With HSE06, we obtain for Nb2WMo (P4mm) a formation energy of -0.08 eV per atom.